First-principles data

Calculations on a complex of a substitutional F impurity at the O site and a substitutional Ti impurity at the Zr site in monoclinic zirconia (charge -1, spin 1, on the O site with 3 Zr at a mean 2.09 Å, about C1 symmetry, nucleus: Zr with 7 O at 2.09 to 2.27 Å, 3.28 Å from the atom with the most spin) with hybrid DFT (HSE06) (remark: hardly checked against measurements for such a metal; the isotropic part is numerically unsure by about 3 MHz; the isotropic part lacks core polarization) yield a smallest-magnitude principal value of the ⁹¹Zr hyperfine tensor of 0.43 MHz, an intermediate-magnitude principal value of the ⁹¹Zr hyperfine tensor of 1.84 MHz and an A(⁹¹Zr) principal value (largest in magnitude) of 2.40 MHz. Calculations on a complex of a substitutional Si impurity at the Al site and a substitutional Zr impurity at the Al site in alpha-alumina in R-3c, #167 (charge +1, spin 1/2, about C1 symmetry, nucleus: Zr with 6 O at 1.99 to 2.19 Å, part of the defect and with the most spin) with hybrid DFT (HSE06) (remark: hardly checked against measurements for such a metal; this charge is never the stable one; much of the isotropic part may be the PAW potential's error; the isotropic part is numerically unsure by about 3 MHz; the orbital term is left out, and may be large; the isotropic part lacks core polarization) yield a smallest-magnitude principal value of the ⁹¹Zr hyperfine tensor of 105 MHz, an intermediate-magnitude principal value of the ⁹¹Zr hyperfine tensor of 111 MHz and an A(⁹¹Zr) principal value (largest in magnitude) of 189 MHz. Calculations on a complex of a substitutional Mg impurity at the Al site and a substitutional Zr impurity at the Al site in AlN (aluminum nitride) (charge -1, spin 1/2, about Cs symmetry, nucleus: Zr with 5 N at 1.99 to 2.73 Å, part of the defect and with the most spin) with hybrid DFT (HSE06) (remark: hardly checked against measurements for such a metal; much of the isotropic part may be the PAW potential's error; the isotropic part is numerically unsure by about 3 MHz; the orbital term is left out, and may be large; the isotropic part lacks core polarization) yield a smallest-magnitude principal value of the ⁹¹Zr hyperfine tensor of 72.0 MHz, an intermediate-magnitude principal value of the ⁹¹Zr hyperfine tensor of 74.0 MHz and an A(⁹¹Zr) principal value (largest in magnitude) of 130 MHz. Calculations on Ga on Hf's site next to a vacancy of O in HfZrO4 in Pc (polar orthorhombic phase, Hf and Zr in alternate (001) planes, charge -2, spin 1/2, on the O site with 2 Hf and 1 Zr at a mean 2.11 Å, about C1 symmetry, nucleus: Zr with 7 O at 2.04 to 2.25 Å, 3.52 Å from the atom with the most spin) with hybrid DFT (HSE06) (remark: hardly checked against measurements for such a metal; much of the isotropic part may be the PAW potential's error; the isotropic part is numerically unsure by about 3 MHz; the orbital term is left out, and may be large; the isotropic part lacks core polarization) yield a smallest-magnitude principal value of the ⁹¹Zr hyperfine tensor of -8.37 MHz, an intermediate-magnitude principal value of the ⁹¹Zr hyperfine tensor of -9.74 MHz and an A(⁹¹Zr) principal value (largest in magnitude) of -11.4 MHz.